α-Al2O3 (space group R-3c), native oxygen interstitial (O_i), charge -1, spin 1/2, about C2 symmetry, nucleus: Al with 6 O at 1.82 to 2.02 Å, 3.95 Å from the atom with the most spin, mean of 2 alike by HSE06 (remark: this charge is never the stable one; the isotropic part lacks core polarization) -> isotropic hyperfine parameter a for ²⁷Al 8.55 MHz, axial part b of the aluminum-27 hyperfine interaction (A∥ = A_iso + 2b) 1.02 MHz
wurtzite AlN (space group P63mc), boron-vacancy pair (BAl–VAl), charge -2, spin 1/2, about C1 symmetry, nucleus: Al with 4 N at 1.88 to 1.90 Å, 4.65 Å from the atom with the most spin by HSE06 (remark: the isotropic part lacks core polarization) -> isotropic hyperfine parameter a for ²⁷Al 4.13 MHz, axial part b of the aluminum-27 hyperfine interaction (A∥ = A_iso + 2b) 0.77 MHz